Relaxed structures from a DFT study of these cases:
- an N dangling bond (backed by two Si and one Ga) with O in place of the N near the interface of Si3N4 on the polar faces of Al0.25Ga0.75N
- an N dangling bond (backed by two Si and one Ga) near the interface of Si3N4 on the polar faces of Al0.25Ga0.75N

They can include metastable forms and reference structures, such as a clean host or a free molecule. Learned potentials proposed many of the starting structures, and made any amorphous part.

A periodic cell (Al20Ga55H20N145OSi50, charge -2), relaxed in r2SCAN:
291
Lattice="11.4786 0 0 -0.4415 11.4701 0 -0.3003 -0.2072 23.7841" pbc="T T T"
H 7.242 10.364 0.017
N 10.197 1.201 0.477
N 0.048 6.628 0.529
N 9.177 4.405 0.677
N 6.089 5.033 0.747
N 6.988 1.989 0.778
N 3.831 2.719 0.819
N 0.753 3.52 0.825
N 2.121 8.909 0.831
N 10.559 9.689 0.813
N 4.305 11.084 0.776
N 1.632 0.425 0.942
N 3.101 5.816 0.933
N 8.301 7.379 0.907
N 5.241 8.053 0.896
N 7.463 10.438 1
Ga 8.74 2.502 1.236
Ga 10.14 7.861 1.315
Al 9.244 10.978 1.308
Ga 6.529 0.292 1.425
Ga 3.358 0.902 1.426
Al 0.4 1.686 1.352
Ga 5.685 3.201 1.383
Ga 2.579 4.104 1.437
Ga 10.955 4.875 1.386
Ga 7.834 5.578 1.426
Al 4.765 6.278 1.431
Ga 1.789 7.059 1.362
Al 0.834 10.198 1.406
Ga 6.984 8.646 1.528
Ga 3.898 9.34 1.489
N 8.781 2.534 3.244
N 9.218 10.958 3.226
N 0.348 1.774 3.265
N 5.654 3.345 3.341
N 10.958 4.864 3.297
N 10.097 7.863 3.277
N 0.851 10.096 3.315
N 6.517 0.231 3.367
N 3.482 0.976 3.372
N 2.567 4.078 3.386
N 7.818 5.569 3.351
N 4.818 6.354 3.354
N 1.728 7.135 3.356
N 6.94 8.638 3.436
N 3.888 9.343 3.411
Ga 1.676 0.468 3.918
Ga 10.086 1.265 3.944
Ga 6.987 2.04 3.93
Ga 9.194 4.307 3.944
Al 3.034 5.852 3.911
Ga 10.537 9.67 3.927
Ga 3.894 2.777 3.979
Ga 0.797 3.54 3.96
Al 6.08 5.082 3.963
Ga -0.041 6.629 3.982
Ga 8.323 7.366 3.965
Al 5.208 8.105 4.005
Al 2.128 8.879 3.99
Ga 7.444 10.46 3.97
Ga 4.335 11.17 4.033
N 6.094 5.082 5.842
N 2.982 5.88 5.83
N 1.679 0.495 5.884
N 10.076 1.263 5.892
N 6.971 1.996 5.892
N 3.881 2.786 5.913
N 0.758 3.578 5.908
N 9.238 4.331 5.889
N -0.046 6.59 5.929
N 8.322 7.4 5.896
N 5.179 8.174 5.879
N 2.152 8.887 5.886
N 10.52 9.686 5.874
N 7.405 10.497 5.918
N 4.358 11.169 5.977
Al 6.531 0.261 6.548
Ga 8.736 2.535 6.531
Ga 5.654 3.299 6.537
Ga 2.555 4.085 6.519
Al 10.965 4.834 6.523
Ga 7.863 5.596 6.491
Ga 4.758 6.364 6.506
Al 1.706 7.131 6.487
Ga 10.098 7.908 6.533
Ga 6.964 8.684 6.508
Al 3.88 9.41 6.525
Ga 3.441 1.003 6.571
Ga 0.367 1.773 6.56
Ga 0.818 10.18 6.551
Ga 9.194 10.952 6.553
N 6.515 0.287 8.446
N 10.965 4.831 8.412
N 7.82 5.607 8.412
N 4.801 6.385 8.446
N 1.701 7.146 8.368
N 6.932 8.683 8.444
N 3.902 9.393 8.407
N 3.405 1.051 8.518
N 0.39 1.742 8.517
N 8.717 2.548 8.466
N 5.607 3.35 8.473
N 2.588 4.051 8.464
N 10.088 7.953 8.466
N 0.828 10.233 8.512
N 9.191 10.958 8.496
Ga 9.17 4.354 9.05
Al 6.087 5.103 9.033
Ga -0.059 6.642 9.032
Ga 8.295 7.409 9.028
Al 5.204 8.158 9.027
Ga 10.055 1.286 9.123
Al 3.887 2.813 9.124
Ga 0.822 3.558 9.137
Ga 3.001 5.859 9.078
Ga 2.141 8.904 9.119
Ga 7.397 10.476 9.11
Ga 4.296 11.198 9.101
Al 1.699 0.5 9.168
Ga 6.925 2.08 9.173
Ga 10.542 9.735 9.197
N 6.114 5.155 10.872
N -0.038 6.679 10.949
N 8.331 7.447 10.933
N 5.194 8.201 10.901
N 3.869 2.825 10.984
N 9.155 4.354 10.97
N 2.941 5.891 11.002
N 4.251 11.133 11.035
N 1.65 0.492 11.067
N 10.027 1.345 11.055
N 6.955 2.103 11.133
N 0.777 3.534 11.117
N 2.171 8.854 11.083
N 7.394 10.496 11.059
N 10.545 9.789 11.201
Ga 10.933 4.9 11.539
Ga 4.763 6.38 11.512
Al 0.322 1.742 11.645
Al 8.723 2.619 11.618
Ga 7.815 5.677 11.587
Ga 10.088 7.942 11.618
Ga 6.969 8.673 11.57
Al 3.915 9.359 11.626
Ga 6.43 0.288 11.674
Ga 3.441 1.062 11.733
Al 1.659 7.104 11.669
Ga 2.584 4.088 11.769
Ga 9.118 11.061 11.762
Ga 5.573 3.492 11.901
Ga 0.931 10.168 11.868
H 0.22 1.5 13.219
H 3.512 1.094 13.288
N 8.938 2.907 13.432
N 4.883 6.315 13.393
N 6.175 0.035 13.521
N 10.75 5.209 13.455
N 8.045 5.79 13.505
N 1.385 7.159 13.538
N 9.989 7.833 13.511
N 6.999 8.366 13.47
N 2.925 4.312 13.62
N 4.049 8.831 13.579
N 9.115 -0.085 13.756
N 1.533 9.821 13.818
H -0.056 4.534 13.87
Si 9.09 4.55 13.956
Si 4.606 4.715 13.976
Si 8.389 7.424 14.014
Si 5.466 7.732 14.041
H 4.19 9.77 13.987
Si -0.219 6.835 14.117
H 0.443 2.655 14.27
Si 2.382 8.35 14.309
H 9.429 10.911 14.307
Si 7.075 11.028 14.507
Si 8.903 1.644 14.592
Si 5.817 1.186 14.798
O 5.566 2.758 14.932
N 0.547 3.418 14.951
Si 2.187 3.891 15.09
Si 0.879 10.565 15.134
N 7.488 1.12 15.338
N 1.517 0.752 15.416
N 9.211 4.311 15.62
N 10.658 10.609 15.576
N 3.233 2.694 15.728
N 8.471 7.807 15.735
N 10.162 1.822 15.776
N 4.677 4.862 15.768
N 5.69 7.604 15.75
N 6.592 10.069 15.828
N 4.67 0.321 15.887
N -0.364 6.775 15.877
Si 10.646 3.453 16.001
N 2.814 8.037 15.992
Si -0.078 0.774 16.174
Si 3.022 1.135 16.171
H 9.063 5.096 16.237
N 1.973 5.227 16.253
Si 7.035 8.502 16.335
Si 4.741 3.242 16.44
Si 4.366 7.839 16.743
Si 9.821 7.548 16.759
N 1.285 9.968 16.772
Si 5.272 10.74 16.85
H 6.544 1.987 16.998
Si 3.52 5.271 16.993
Si 0.541 5.725 17.001
Si -0.359 10.158 17.181
N -0.388 4.183 17.461
Si 2.525 9.113 17.456
N 4.268 9.454 17.462
N 5.754 2.328 17.551
H 6.823 6.006 17.712
N 2.641 1.259 17.827
N 10.305 8.876 17.82
N -0.132 0.271 17.898
N 4.079 6.61 17.924
N 3.643 3.915 17.965
N 9.412 6.401 17.956
N 7.106 8.695 18.047
N 6.854 0.039 18.073
H 2.087 0.541 18.259
H 8.793 2.098 18.427
N 0.62 6.716 18.45
Si 2.772 2.712 18.709
Si 7.944 5.956 18.662
Si 7.385 10.3 18.761
Si 10.083 3.85 18.891
Si 5.916 1.262 18.982
N 9.649 2.168 18.976
N 8.378 4.394 19.203
Si 10.587 6.47 19.229
N 2.114 8.81 19.209
Si 10.364 0.648 19.286
N 8.987 10.626 19.395
Si 10.125 9.257 19.519
Si 4.283 6.213 19.632
Si 6.501 8.066 19.596
N 4.987 -0.109 19.824
N 1.365 2.999 19.785
Si 1.626 7.227 19.794
N 10.951 4.932 19.931
N 3.839 2.265 19.973
N 5.455 4.873 20.032
N 2.579 5.812 20.122
N 7.515 6.816 20.127
N 4.893 7.864 20.132
N 6.421 2.437 20.24
N 9.923 7.727 20.189
N 6.647 9.693 20.2
Si 7.127 4.004 20.288
N 2.154 0.278 20.387
Si 1.161 4.609 20.44
N -0.019 9.854 20.487
Si 1.73 10.025 20.451
Si 3.787 0.715 20.642
Si 4.916 3.337 20.594
Si 4.789 9.697 20.66
Si 1.154 1.587 20.872
N 11.003 0.926 20.994
H -0.37 10.683 20.98
Si 8.712 7.336 21.329
N 0.732 7.338 21.423
H 0.198 8.207 21.382
N 3.148 9.833 21.555
Si 7.274 10.051 21.784
N 8.386 0.246 22.02
N 7.359 4.295 22.034
N 0.794 4.801 22.168
N 9.565 5.997 22.219
N 8.229 8.709 22.195
H 7.575 0.802 22.316
N 4.08 0.921 22.329
N 4.518 3.627 22.255
N 5.542 10.115 22.28
Si 9.82 1.24 22.362
N 1.675 2.276 22.381
N 10.111 3.017 22.377
H 5.484 6.135 22.375
Si -0.143 6.213 22.486
Si 8.965 4.384 22.683
Si 5.77 4.741 22.768
Si 4.058 10.809 22.806
Si 3.43 2.398 22.878
Si 0.381 3.33 22.88
H 1.9 8.686 23.593
H 10.204 9.459 23.572
H 7.947 7.351 23.68
H 4.969 7.914 23.659

A periodic cell (Al20Ga55H20N145OSi50, charge -1, net moment 1 μB), relaxed in r2SCAN:
291
Lattice="11.4786 0 0 -0.4415 11.4701 0 -0.3003 -0.2072 23.7841" pbc="T T T"
H 7.264 10.34 0.013
N 10.196 1.205 0.472
N 0.041 6.636 0.537
N 9.174 4.413 0.678
N 6.989 1.987 0.774
N 3.83 2.721 0.833
N 0.747 3.527 0.836
N 6.09 5.035 0.763
N 2.123 8.906 0.829
N 10.561 9.688 0.811
N 4.304 11.085 0.778
N 1.634 0.423 0.936
N 3.1 5.813 0.934
N 8.303 7.379 0.91
N 5.242 8.05 0.897
N 7.467 10.432 0.998
Ga 8.74 2.503 1.238
Ga 10.139 7.865 1.325
Al 9.248 10.975 1.307
Ga 6.534 0.287 1.421
Ga 3.357 0.9 1.432
Al 0.403 1.684 1.35
Ga 5.687 3.196 1.39
Ga 2.577 4.105 1.448
Ga 10.951 4.88 1.395
Ga 7.835 5.58 1.438
Al 4.762 6.277 1.44
Ga 1.79 7.057 1.366
Al 0.838 10.195 1.405
Ga 6.985 8.642 1.53
Ga 3.899 9.336 1.488
N 8.789 2.523 3.242
N 9.226 10.945 3.223
N 0.356 1.762 3.263
N 5.661 3.331 3.346
N 10.964 4.856 3.303
N 10.102 7.852 3.282
N 0.859 10.084 3.314
N 6.526 0.216 3.363
N 3.488 0.962 3.375
N 2.573 4.066 3.392
N 7.825 5.558 3.358
N 4.822 6.34 3.359
N 1.733 7.123 3.359
N 6.945 8.624 3.436
N 3.893 9.328 3.409
Ga 1.681 0.453 3.917
Ga 10.095 1.249 3.938
Ga 6.996 2.023 3.926
Ga 9.202 4.295 3.942
Al 3.038 5.839 3.915
Ga 10.545 9.659 3.927
Ga 3.9 2.763 3.979
Ga 0.803 3.526 3.96
Al 6.086 5.068 3.963
Ga -0.034 6.619 3.987
Ga 8.33 7.356 3.967
Al 5.215 8.091 4.005
Al 2.135 8.865 3.991
Ga 7.453 10.444 3.965
Ga 4.342 11.152 4.028
N 6.106 5.059 5.843
N 2.992 5.857 5.832
N 1.69 0.469 5.883
N 10.094 1.236 5.886
N 6.987 1.968 5.889
N 3.891 2.761 5.915
N 0.772 3.554 5.908
N 9.255 4.31 5.885
N -0.032 6.57 5.934
N 8.335 7.379 5.898
N 5.191 8.148 5.879
N 2.163 8.862 5.89
N 10.533 9.663 5.874
N 7.42 10.468 5.913
N 4.369 11.138 5.972
Al 6.544 0.225 6.531
Ga 8.76 2.511 6.509
Ga 5.667 3.272 6.521
Ga 2.566 4.064 6.516
Al 10.982 4.812 6.521
Ga 7.88 5.573 6.478
Ga 4.767 6.338 6.501
Al 1.72 7.106 6.492
Ga 10.112 7.886 6.532
Ga 6.974 8.657 6.508
Al 3.893 9.379 6.526
Ga 0.829 10.154 6.548
Ga 9.206 10.927 6.547
Ga 3.452 0.971 6.557
Ga 0.381 1.749 6.556
N 6.531 0.231 8.427
N 8.756 2.517 8.442
N 10.993 4.801 8.412
N 7.843 5.575 8.4
N 4.816 6.341 8.443
N 1.725 7.106 8.379
N 6.942 8.643 8.449
N 3.92 9.344 8.412
N 3.421 1.005 8.507
N 0.413 1.713 8.518
N 5.629 3.307 8.465
N 2.607 4.022 8.466
N 10.107 7.924 8.469
N 0.842 10.198 8.513
N 9.204 10.926 8.495
Ga 9.197 4.324 9.029
Al 6.112 5.07 8.997
Ga -0.04 6.612 9.03
Ga 8.314 7.375 9.019
Al 5.218 8.102 9.037
Ga 10.081 1.25 9.114
Ga 6.973 2.019 9.093
Al 3.895 2.766 9.084
Ga 0.846 3.527 9.14
Ga 3.025 5.823 9.094
Ga 2.153 8.868 9.116
Ga 7.415 10.43 9.105
Ga 4.31 11.149 9.084
Al 1.714 0.464 9.16
Ga 10.556 9.706 9.195
N 6.156 5.104 10.845
N 9.191 4.324 10.949
N -0.017 6.649 10.95
N 8.35 7.41 10.924
N 5.204 8.1 10.921
N 7.028 2.015 11.043
N 3.88 2.761 10.954
N 2.972 5.845 11.04
N 4.263 11.063 11.022
N 1.666 0.453 11.063
N 10.06 1.308 11.052
N 0.819 3.502 11.133
N 2.178 8.812 11.083
N 7.408 10.439 11.066
N 10.554 9.765 11.208
Ga 10.965 4.869 11.531
Ga 6.445 0.229 11.631
Al 0.35 1.709 11.649
Al 8.767 2.591 11.586
Ga 5.661 3.344 11.617
Ga 7.856 5.64 11.573
Ga 4.797 6.266 11.573
Ga 10.101 7.913 11.607
Ga 6.974 8.613 11.572
Al 3.928 9.278 11.615
Ga 3.454 0.991 11.718
Al 1.674 7.069 11.677
Ga 2.631 4.045 11.793
Ga 9.122 11.038 11.765
Ga 0.943 10.132 11.862
H 0.243 1.489 13.227
H 3.501 1.075 13.273
N 8.974 2.924 13.392
N 6.12 0.12 13.478
N 10.781 5.203 13.453
N 8.081 5.776 13.489
N 5.031 6.058 13.473
N 9.996 7.827 13.501
N 6.973 8.274 13.458
N 1.394 7.138 13.55
N 4.061 8.668 13.563
N 2.989 4.227 13.665
N 9.045 -0.019 13.799
N 1.572 9.817 13.823
H -0.024 4.536 13.869
Si 9.127 4.551 13.934
Si 8.397 7.412 14.003
H 4.271 9.593 13.976
Si -0.218 6.835 14.114
Si 5.494 7.574 14.053
Si 4.628 4.539 14.209
H 0.452 2.657 14.288
O 5.469 2.986 14.276
Si 2.383 8.33 14.318
H 9.344 10.957 14.351
Si 6.985 11.181 14.509
Si 5.725 1.403 14.624
Si 8.877 1.713 14.583
N 0.556 3.406 14.986
Si 2.182 3.897 15.124
Si 0.905 10.593 15.119
N 7.364 1.334 15.267
N 1.542 0.79 15.401
N 10.678 10.643 15.544
N 9.209 4.313 15.603
N 8.464 7.85 15.717
N 4.684 0.477 15.837
N 10.135 1.836 15.78
N 3.296 2.752 15.805
N 5.691 7.632 15.768
N 6.578 10.156 15.795
N -0.385 6.793 15.873
Si 10.633 3.462 16.019
N 4.691 4.843 15.957
N 2.81 8.042 16.011
Si -0.076 0.803 16.151
Si 3.031 1.175 16.178
H 9.037 5.102 16.21
N 1.944 5.261 16.249
Si 7.032 8.575 16.299
Si 4.539 3.356 16.846
Si 9.803 7.58 16.75
Si 4.371 7.913 16.753
N 1.286 10.006 16.764
Si 5.267 10.848 16.798
H 6.455 2.109 16.972
Si 0.501 5.754 17.005
Si 3.437 5.392 17.053
Si -0.364 10.189 17.16
N 4.25 9.555 17.407
N 11.076 4.209 17.47
Si 2.513 9.151 17.46
N 5.704 2.387 17.611
H 6.805 6.039 17.701
N 2.608 1.322 17.833
N 10.296 8.91 17.802
N -0.141 0.302 17.878
N 9.395 6.43 17.947
N 4.041 6.7 17.965
N 7.086 8.757 18.017
N 6.855 0.11 18.051
N 3.495 4.019 18.088
H 2.088 0.575 18.265
H 8.781 2.124 18.443
N 0.605 6.744 18.451
Si 7.926 5.985 18.652
Si 7.373 10.35 18.744
Si 2.67 2.733 18.796
Si 10.063 3.88 18.904
Si 5.923 1.274 19.016
N 9.642 2.197 18.981
N 8.353 4.421 19.2
Si 10.565 6.507 19.227
N 2.107 8.844 19.205
Si 10.362 0.677 19.28
N 8.977 10.663 19.375
Si 10.111 9.29 19.502
Si 6.497 8.116 19.577
Si 4.267 6.269 19.675
N 4.976 -0.062 19.822
N 1.287 3.023 19.826
Si 1.603 7.264 19.802
N 10.924 4.973 19.937
N 3.791 2.31 20.009
N 5.428 4.902 20.031
N 2.559 5.857 20.146
N 7.498 6.856 20.109
N 4.892 7.916 20.137
N 6.394 2.471 20.249
N 9.901 7.765 20.178
N 6.637 9.745 20.181
Si 7.108 4.039 20.297
N 2.139 0.311 20.389
Si 1.716 10.056 20.449
Si 1.121 4.65 20.47
N -0.03 9.882 20.467
Si 4.89 3.371 20.617
Si 3.772 0.745 20.659
Si 4.78 9.732 20.663
Si 1.123 1.596 20.912
N 10.983 0.934 21.004
H -0.39 10.699 20.976
Si 8.694 7.37 21.324
N 0.704 7.37 21.426
H 0.161 8.233 21.383
N 3.139 9.87 21.544
Si 7.261 10.089 21.775
N 8.365 0.28 22.017
N 7.348 4.322 22.037
N 0.77 4.829 22.186
N 9.546 6.029 22.22
N 8.209 8.743 22.182
H 7.56 0.825 22.346
N 4.072 0.943 22.339
N 4.507 3.653 22.276
N 5.532 10.146 22.269
Si 9.804 1.257 22.372
N 1.664 2.298 22.399
N 10.104 3.037 22.378
H 5.475 6.149 22.393
Si -0.164 6.243 22.502
Si 8.956 4.406 22.688
Si 5.765 4.757 22.793
Si 4.05 10.828 22.813
Si 3.421 2.417 22.896
Si 0.367 3.351 22.897
H 1.899 8.679 23.592
H 10.207 9.457 23.571
H 7.948 7.335 23.683
H 4.969 7.904 23.66

A periodic cell (Al20Ga55H20N145OSi50, charge +1, net moment 1 μB), relaxed in HSE06:
291
Lattice="11.4786 0 0 -0.4415 11.4701 0 -0.3003 -0.2072 23.7841" pbc="T T T"
H 7.271 10.339 0.025
N 10.198 1.203 0.476
N 0.043 6.632 0.531
N 9.174 4.408 0.677
N 6.989 1.985 0.806
N 3.832 2.718 0.829
N 0.752 3.523 0.836
N 6.087 5.029 0.757
N 2.123 8.907 0.848
N 10.564 9.687 0.828
N 4.304 11.083 0.775
N 8.305 7.376 0.917
N 5.242 8.048 0.914
N 1.636 0.423 0.967
N 3.099 5.811 0.967
N 7.467 10.429 1.01
Ga 8.743 2.502 1.241
Ga 10.141 7.862 1.326
Al 9.25 10.974 1.316
Ga 6.535 0.282 1.429
Ga 3.363 0.9 1.439
Al 0.403 1.683 1.36
Ga 5.685 3.198 1.396
Ga 10.952 4.875 1.389
Ga 7.833 5.577 1.434
Al 4.764 6.274 1.448
Ga 1.787 7.057 1.371
Al 0.838 10.196 1.425
Ga 2.579 4.098 1.455
Ga 6.987 8.636 1.54
Ga 3.9 9.336 1.497
N 9.225 10.948 3.235
N 0.355 1.767 3.278
N 8.79 2.526 3.252
N 10.962 4.857 3.305
N 10.102 7.85 3.289
N 0.859 10.088 3.335
N 6.523 0.217 3.379
N 3.492 0.968 3.391
N 5.658 3.334 3.359
N 2.574 4.064 3.407
N 7.824 5.557 3.361
N 4.826 6.341 3.372
N 1.731 7.124 3.37
N 6.948 8.625 3.449
N 3.896 9.335 3.424
Ga 1.684 0.459 3.913
Ga 10.092 1.254 3.936
Ga 6.997 2.027 3.921
Ga 9.201 4.298 3.944
Al 3.04 5.842 3.909
Ga 10.543 9.656 3.923
Ga 3.902 2.768 3.989
Ga 0.8 3.534 3.959
Al 6.088 5.069 3.97
Ga -0.035 6.619 3.986
Ga 8.33 7.352 3.967
Al 5.216 8.091 4.007
Al 2.137 8.864 3.993
Ga 7.452 10.445 3.964
Ga 4.342 11.156 4.036
N 2.996 5.861 5.845
N 1.693 0.478 5.901
N 10.089 1.245 5.893
N 6.985 1.978 5.899
N 3.893 2.768 5.943
N 0.771 3.563 5.919
N 9.248 4.314 5.899
N 6.105 5.063 5.859
N -0.035 6.574 5.941
N 8.334 7.378 5.906
N 5.191 8.148 5.889
N 2.162 8.866 5.897
N 10.532 9.665 5.877
N 7.421 10.472 5.919
N 4.364 11.15 5.998
Al 6.553 0.235 6.52
Ga 0.374 1.759 6.539
Ga 8.755 2.517 6.512
Ga 5.674 3.28 6.525
Ga 2.563 4.075 6.508
Al 10.976 4.82 6.517
Ga 7.875 5.578 6.487
Ga 4.77 6.342 6.503
Al 1.717 7.109 6.484
Ga 10.109 7.888 6.526
Ga 6.976 8.659 6.494
Al 3.891 9.377 6.511
Ga 0.826 10.154 6.531
Ga 9.211 10.932 6.532
Ga 3.449 0.984 6.559
N 6.545 0.244 8.432
N 10.983 4.81 8.418
N 7.831 5.581 8.423
N 1.72 7.118 8.382
N 6.945 8.647 8.441
N 3.918 9.348 8.407
N 0.4 1.727 8.517
N 8.741 2.522 8.462
N 5.636 3.317 8.493
N 2.603 4.037 8.482
N 4.818 6.349 8.467
N 10.103 7.927 8.472
N 0.84 10.199 8.509
N 9.217 10.933 8.486
N 3.419 1.028 8.569
Ga 9.188 4.332 9.027
Al 6.109 5.08 9.033
Ga -0.046 6.621 9.024
Ga 8.312 7.383 9.015
Al 5.226 8.119 9.024
Ga 4.339 11.135 9.012
Al 1.671 0.463 9.111
Ga 10.071 1.255 9.101
Ga 6.97 2.023 9.113
Al 3.908 2.816 9.065
Ga 0.829 3.54 9.113
Ga 3.019 5.846 9.076
Ga 2.152 8.877 9.107
Ga 7.436 10.425 9.068
Ga 10.553 9.703 9.181
N 6.124 5.083 10.91
N 8.344 7.414 10.927
N 5.213 8.146 10.916
N 10.059 1.315 11.046
N 3.914 2.808 11.014
N 9.179 4.331 10.953
N 2.965 5.861 11.04
N -0.021 6.657 10.953
N 7.444 10.436 11.021
N 4.275 11.079 10.992
N 1.662 0.463 11.069
N 7.005 2.003 11.106
N 0.814 3.518 11.123
N 2.185 8.828 11.082
N 10.564 9.769 11.205
Ga 3.463 0.988 11.284
Ga 10.945 4.886 11.533
Ga 4.787 6.339 11.544
Ga 6.487 0.167 11.618
Al 0.331 1.737 11.638
Al 8.772 2.597 11.586
Ga 7.856 5.655 11.582
Ga 10.096 7.916 11.612
Ga 6.993 8.634 11.571
Al 3.929 9.298 11.631
Ga 5.709 3.345 11.668
Ga 2.591 4.085 11.719
Al 1.663 7.091 11.675
Ga 9.14 11.038 11.742
Ga 0.932 10.11 11.876
H 0.267 1.52 13.213
N 8.943 2.933 13.385
N 4.885 6.289 13.45
N 5.679 11.094 13.398
O 5.592 3.65 13.5
N 10.764 5.191 13.459
N 8.059 5.796 13.493
N 9.998 7.82 13.506
N 7.001 8.34 13.473
H 4.525 1.617 13.573
N 1.402 7.121 13.556
N 4.024 8.765 13.576
N 2.975 4.315 13.695
N 9.05 -0.045 13.788
N 1.543 9.813 13.816
H -0.061 4.517 13.878
Si 9.093 4.556 13.936
H 4.195 9.71 13.942
Si 8.398 7.42 14.02
Si -0.225 6.823 14.122
Si 5.471 7.743 14.055
Si 4.692 4.792 14.185
H 0.45 2.643 14.306
Si 2.38 8.337 14.327
H 9.374 10.965 14.332
Si 5.513 0.906 14.418
Si 8.767 1.685 14.524
Si 7.012 11.003 14.45
N 7.158 1.267 14.976
N 0.541 3.378 15.018
Si 0.879 10.585 15.12
Si 2.148 3.895 15.2
N 1.503 0.791 15.363
N 10.661 10.628 15.545
N 3.369 2.711 15.624
N 9.172 4.317 15.602
N 10.046 1.816 15.739
N 8.471 7.829 15.732
N 4.602 0.294 15.808
N 5.686 7.66 15.761
N 4.724 4.829 15.921
N -0.379 6.773 15.873
N 6.636 10.144 15.856
Si 10.572 3.439 16.018
N 2.809 8.04 16.016
Si -0.14 0.794 16.127
Si 3.009 1.14 16.129
H 9.024 5.11 16.21
N 1.957 5.245 16.273
Si 7.05 8.547 16.338
Si 4.565 3.317 16.77
Si 9.819 7.57 16.763
Si 4.373 7.905 16.767
N 1.29 10.02 16.756
Si 5.278 10.791 16.84
H 6.389 1.96 16.863
Si 0.48 5.732 17.019
Si 3.473 5.372 17.059
Si -0.363 10.195 17.168
N 4.253 9.515 17.445
N 5.674 2.289 17.514
N 11.056 4.191 17.456
Si 2.508 9.145 17.462
H 6.82 6.048 17.706
N 2.577 1.36 17.76
N 10.312 8.903 17.802
N -0.153 0.316 17.856
N 3.527 3.955 18.001
N 9.412 6.421 17.955
N 4.07 6.673 17.959
N 7.093 8.735 18.044
N 6.842 0.095 18.051
H 1.971 0.645 18.136
N 0.606 6.728 18.444
H 8.707 2.141 18.601
Si 7.939 5.989 18.661
Si 2.694 2.714 18.783
Si 7.374 10.339 18.753
Si 10.059 3.879 18.905
Si 5.886 1.268 19.003
N 9.646 2.2 18.979
N 8.361 4.422 19.199
Si 10.574 6.499 19.243
N 2.101 8.829 19.192
Si 10.36 0.678 19.283
N 8.982 10.66 19.362
Si 10.113 9.285 19.502
Si 6.504 8.104 19.603
Si 4.28 6.267 19.687
N 4.979 -0.086 19.811
N 1.332 3.022 19.82
Si 1.606 7.248 19.791
N 3.851 2.265 19.942
N 10.941 4.958 19.93
N 5.424 4.893 20.021
N 2.568 5.84 20.116
N 7.503 6.838 20.122
N 4.894 7.907 20.142
N 6.407 2.479 20.196
N 9.899 7.763 20.181
N 6.641 9.737 20.19
N 2.141 0.312 20.347
Si 7.11 4.049 20.292
Si 1.719 10.054 20.428
Si 1.136 4.644 20.468
N -0.024 9.882 20.45
Si 4.904 3.352 20.604
Si 3.773 0.714 20.651
Si 4.785 9.729 20.663
Si 1.134 1.591 20.902
N 10.994 0.931 20.997
H -0.381 10.697 20.963
Si 8.698 7.36 21.334
H 0.163 8.209 21.349
N 0.703 7.346 21.396
N 3.14 9.885 21.524
Si 7.265 10.079 21.784
N 8.379 0.265 22.024
N 7.347 4.309 22.031
N 0.78 4.817 22.181
N 9.551 6.015 22.214
N 8.203 8.729 22.187
H 7.572 0.819 22.33
N 4.066 0.936 22.327
N 4.508 3.63 22.255
N 5.53 10.141 22.266
Si 9.814 1.248 22.381
N 1.668 2.288 22.392
N 10.109 3.026 22.383
H 5.462 6.129 22.381
Si -0.162 6.226 22.494
Si 8.958 4.394 22.687
Si 5.761 4.742 22.785
Si 4.051 10.827 22.81
Si 3.42 2.406 22.894
Si 0.369 3.34 22.895
H 1.892 8.692 23.613
H 10.22 9.463 23.59
H 7.95 7.341 23.693
H 4.97 7.896 23.679
